DFT results

## Hf2Ti4In2C(101) (space group No. 139), 9.8 Å film
vdW-DF3-opt2 results
E_vac − EF: 4.49 eV

## Ti8C3P2N3 (space group No. 164), point defect As(P), 25% As
SOGGA results
density of states within about 0.4 eV of the Fermi energy: 0.351 states/eV per atom

## K4W2OCl10 (space group No. 139), point defect V(Cl)^× (3-fold site), 34-atom cell
r2SCAN results
density of states within about 0.4 eV of the Fermi energy: 0.639 states/eV per atom

## La2GeI2 (space group No. 166), atomically thin sheet, 1 layer
r2SCAN+D3(BJ)-ATM results
ionization potential (IP): 5.07 eV

## Cd4Hg3S6Se (space group No. 160)
PBE0 results
remark: doubtful
calculated largest eigenvalue gap in the neighborhood of the Fermi level: 1.295 eV

## CsK2CoO2 (space group No. 139)
PBE0-1/3 results
calculated largest eigenvalue gap in the neighborhood of the Fermi level: 3.742 eV
calculated energy gap between occupied and unoccupied states: 3.742 eV
highest spin magnetic moment among all atomic sites: 1.918 μ_B

## Ta2WMoP4(11-20) (space group No. 187), 8.1 Å film
mBEEF results
remark: doubtful: it includes the strain energy of another functional's geometry
specific surface energy: 2.45 J/m2

## Na2TeO3 (space group P21/c), S substituting for O (site 3 of 3), 1 in 24
HSE06 results
calculated largest eigenvalue gap in the neighborhood of the Fermi level: 4.283 eV
calculated energy gap between occupied and unoccupied states: 4.283 eV

## ScMnNi4 (space group No. 216), point defect Li(Ni), 1 in 16
r2SCAN results
energy of substitution: 0.92 eV

## BaAg2VS4(010) (space group No. 23), 7.0 Å film
EV93 results
highest spin magnetic moment among all atomic sites: 0.981 μ_B

## SnGeSi7C3 (space group No. 8)
PET-OMat-S (machine-learned potential) results
mean atomic volume: 15.9 Å^3/atom

## Cr3Fe (space group No. 166)
PBEsol results
net magnetic moment μ: 0.44 μB/atom

## MnFe5Ni (space group No. 160)
MACE-MPA-0 (machine-learned potential) results
elastic stiffness c44: 42.76 GPa
isotropic Poisson ratio (VRH): 0.307

## Ni2In3 (space group P-3m1), Bi substituting for In (11-fold site), 1 in 18
r2SCAN results
energy of substitution: 0.96 eV

## Ta4MoCr (space group P4/mmm), neutral Ta-on-Mo antisite, 24-atom cell
HSE12s results
density of states within about 0.4 eV of the Fermi energy: 0.887 states/eV per atom

## B1 InAs, point defect Ag(i)^×, 32-atom cell
HISS results
remark: doubtful
density of states within about 0.4 eV of the Fermi energy: 0.379 states/eV per atom